Q: What does DFT (r2SCAN) give for triclinic Ga7TcSi8O28 (space group P1, triclinic)?
A: The theoretical band-gap energy is 0.5 eV.

Q: What does hybrid DFT (HSE06) give for triclinic K15Ga7Al8O28(NH2)F3 (space group P1, triclinic)?
A: The theoretical band-gap energy is 4.8 eV.

Task: estimate the DFT (r2SCAN) result for trigonal KMg6Hf11Cd3ZnB30 (space group P31m, trigonal).
Answer: total magnetic moment per atom 0.0 μB per atom

Task: estimate the DFT (r2SCAN) result for orthorhombic manganese platinum boride (Mn3PtB4) (space group Pmmm, orthorhombic).
Answer: incompressibility 193 GPa